{"formula": "PtPdSi₂", "sg": "Pmn2₁", "case": "-2% biaxial strain in the (001) plane", "xc": "PET-OMat-S (machine-learned potential)", "E_strain [meV/atom]": 9.085, "avg. in-plane stress (+ = tension) [GPa]": -4.661}
{"formula": "tiemannite (mercuric selenide)", "case": "-1.2% biaxial strain in the (111) plane", "xc": "GGA-PBEsol", "E_strain [meV/atom]": 2.262, "avg. in-plane stress (+ = tension) [GPa]": -1.007}